## amorphous InGaZnO4 of low density (5.24 g/cm³), In atom (bonded to 6 O; to 5 O without the defect; 2.67 Å from the defect) at an O vacancy holding two H (charge +2; as one H on metal and a hydroxyl; the missing O was bonded to 1 In, 1 Ga and 1 Zn; nearest metals Ga at 1.6 Å, Zn at 2.0 Å, Zn at 3.0 Å, In at 3.0 Å and In at 3.6 Å)
r2SCAN meta-GGA results
remark: such values missed their lab check, which had only other elements; a learned potential made the glass; the sign means little, as η is near 1
quadrupole coupling C_Q of ¹¹⁵In: 181 MHz
field-gradient asymmetry η: 0.94

## OH-terminated α-cristobalite SiO2(101) bearing 4.9 single Si–OH groups per square nanometer, C atom (bonded to 3 H and O; one of 4 alike) of intact adsorbed Hf(OMe)4, coverage 0.61 per nm²
r2SCAN ΔSCF on r2SCAN+rVV10 geometries results
remark: its lab check passed, but had no case like this
core-level C 1s binding energy (from the vacuum level of the adsorbate-free surface, calibrated to one measured line): 291.40 eV

## clean Ru(0001), surface Ru atom (bonded to H and 9 Ru, and to C of the adsorbate; level with the adsorbate-free surface's top heavy atom; one of 4 alike) beside intact adsorbed RuCp2, coverage 0.99 per nm²
r2SCAN on r2SCAN+rVV10 geometries results
remark: partly dissociated, with a bond stretched by over 18%; at best metastable, as a reacted form is lower
Bader charge of Ru (ground state): 0.05 e
Bader charge of Ru (with the core hole, counting its charge): -0.24 e
range of the initial-state Ru 3d5/2 shifts over the like atoms (highest less lowest): 0.06 eV